Computed values

* reaction Ti(N(CH3)2)3(Cp)* → Ti(N(CH3)2)3* + (Cp)* on Al-terminated γ-TiAl(110): harmonic transition-state theory on rev-vdW-DF2 (remark: this method missed its lab check on barriers; no saddle, and the path may rise further) log10 of the forward rate constant in s⁻¹ (200 °C) 5.7, log10 of the forward rate constant in s⁻¹ (300 °C) 6.9, log10 of the forward rate constant in s⁻¹ (400 °C) 7.7, log10 of the backward rate constant in s⁻¹ (300 °C, per site at unit coverages) -2.5, log10 of the reaction probability per collision from the gas (300 °C) -4.9
* a-Al2O3 with a surface OH coverage of 7.2 per nm², reaction [C6H6N]* + Mo(MeCp)(CO)2(NO) → [C6H6N]Mo(MeCp)(CO)(NO)* + CO (Mo(MeCp)(CO)2(NO) = dicarbonyl(methylcyclopentadienyl)(nitrosyl)molybdenum) at a full inhibitor layer of aniline (bound by aniline + OH* → C6H6N* + H2O; 4.5 per nm²), 10 Pa gas pressure, 1.11 nm² cell: transition-state theory on optB88-vdW//r2SCAN+rVV10 (remark: not checked against measurements; from a constrained structure, not a true saddle; one patch of a glass that a learned potential made; the final products' energy is unknown; the slab has a lower form; with estimated vibrations) log10 of the net rate per site in s⁻¹, ignoring competing reactions (150 °C) -51.8, log10 of the net rate per site in s⁻¹, ignoring competing reactions (250 °C) -42.4, log10 of the net rate per site in s⁻¹, ignoring competing reactions (350 °C) -36.0
* host O atom near the interface of a-HfO2 on a-In2O3, 2.6 Å into the amorphous In2O3 from interface 2, total charge +1, reaction: O-H → H on another O, sought towards the channel's middle: HISS (remark: one path at one site in one model; an end point may not be fully relaxed; may include a change elsewhere in the stack; not checked against measurements) forward barrier 0.08 eV
* fragmentation of an adsorbed star-shaped C4 cluster into adsorbed CCC and a carbon adatom on iridium (111), star-C4: three bare carbon atoms around a fourth: r2SCAN+rVV10//rev-vdW-DF2 (remark: not checked against measurements) reaction energy (each species adsorbed separately) -0.45 eV
* bare Ru(0001) versus methylated amorphous SiO2 (a model of SiOCH), with 2.8 Si-CH3 and 1.4 OH per nm², initial uptake of RuO4 after the inhibitor acetylacetone (enol) (100 Pa; a full layer wherever it stays), precursor partial pressure 10 Pa: transition-state theory on optB88-vdW//r2SCAN+rVV10 (no better than guessing on published processes) (remark: r2SCAN+rVV10 missed its lab check on sticking probabilities; first steps on ideal surfaces, not a film's selectivity; one patch of a glass that a learned potential made; the slab may have a lower form; this approach missed its lab check on selectivity; uptake on Ru(0001) may be too high; uptake on SiOCH may be too low) log10 of the uptake rate on Ru(0001) over that on SiOCH (150 °C) 12.0, log10 of the uptake rate on Ru(0001) over that on SiOCH (250 °C) 10.5, log10 of the uptake rate on Ru(0001) over that on SiOCH (350 °C) 9.5
* shorted PbTiO3-based FeCAP (P4mm phase, (001) orientation) with Pt(001) electrodes, 17 cation planes thick, ending in TiO2, fcc Pt strained to fit the film, abrupt single-domain model, with Hf in place of all the outermost cations at its top interface: PBEsol on r2SCAN+rVV10 geometries (remark: not checked against measurements) energy difference between the polarities (polarized up minus down) -0.93 J/m²
* Al7GaN8 in Cm, chromium substituting for aluminum, ordered alloy, Wyckoff position 4b, coordinated by 4 N at an average distance of 1.89 Å: hybrid DFT (HSE06) (remark: less sure for a partly filled d or f shell; the host's gap may be too narrow; this method missed its lab check) transition level above valence band (+1/0) 2.40 eV, transition level below conduction band (+1/0) 2.83 eV, transition level above valence band (0/-1) 3.64 eV, transition level below conduction band (0/-1) 1.59 eV
* shorted PbZr0.5Ti0.5O3-based FeCAP (P4mm phase, (001) orientation) with Al(001) electrodes, 17 cation planes thick, ending in (Zr,Ti)O2, ordered alloy, fcc Al strained to fit the film, abrupt single-domain model: PBEsol on r2SCAN+rVV10 geometries (remark: the same calculation in r2SCAN+rVV10 missed its lab check; carriers spilled into the film in r2SCAN+rVV10, so barriers and fields reflect a pinned band edge, not the interface; includes any change in the interface's bonding) change in the electron barrier on polarization switching (pointing away from the electrode minus toward it) -0.68 eV